| compound | space group | case | functional | remark | result |
|---|---|---|---|---|---|
| V2PtGa | P4/mmm | - | r2SCAN + SOC | - | MAE per unit volume -0.77 MJ/m³; magnetocrystalline energy -0.14 meV per magnetic atom |
| Mn2FeC | P21/c | - | r2SCAN + SOC | - | MAE per unit volume 0.38 MJ/m³; magnetocrystalline energy 0.032 meV per magnetic atom; μ₀H_a 1.7 T; magnetic hardness parameter √(K/(μ₀M_s²)) 1.21; BH_max limit 64 kJ/m³ |
| CaLaBi | I4/mmm, no. 139 | - | r2SCAN+rVV10 | - | highest La NQR frequency 0.725 MHz; Vzz at the Bi nucleus -1.27 ×10²¹ V/m²; magnitude of the Bi quadrupole coupling constant 12.9 MHz; highest Bi NQR frequency 2.16 MHz |
| SrO2 | I4/mmm | electrons | HSE06 + SOC | - | thermoelectric power (TEP) at 300 K with doping of 1e+18 per cubic centimetre -445 uV/K; thermoelectric power (TEP) at 300 K with doping of 1e+19 per cubic centimetre -251 uV/K; thermoelectric power (TEP) at 300 K with doping of 1e+20 per cubic centimetre -90 uV/K |
| Cs2IrBrCl5 | I4mm, no. 107 | - | r2SCAN+rVV10 | - | absolute value of the spin moment μS at the Ir site (SOC included) 0.16 Bohr magnetons |
| TiCr2Al5 | I4/mmm, no. 139 | - | r2SCAN + SOC | - | orbital contribution to the Cr magnetic moment with spins oriented along the c axis -0.006 Bohr magnetons; chromium orbital moment m_orb for S ∥ a -0.009 Bohr magnetons |
| Bi4GeTe7 | P-3m1, no. 164 | n-type carriers | r2SCAN + SOC | The undoped crystal's own electrons and holes change the coefficient by 10 μV/K or more up to 10¹⁹ per cm³ at 300 K, up to 10¹⁹ at 600 K and up to 10²⁰ at 900 K, and the second set's often at heavier doping and lower temperature too. Those values, of which some even have their sign reversed, hang on the gap, and on giving electrons and holes the same relaxation time. r2SCAN can close a real gap. HSE06 gives these bands a gap of 0.01 eV | thermoelectric power (TEP) at 900 K with doping of 1e+18 per cubic centimetre 2 uV/K; thermoelectric power (TEP) at 900 K with doping of 1e+19 per cubic centimetre -16 uV/K |
| BiGa2CrO6 | C2/c, no. 15 | - | r2SCAN + SOC | - | μ_orb of Cr (spins ∥ [−0.03 0 1]) -0.034 Bohr magnetons |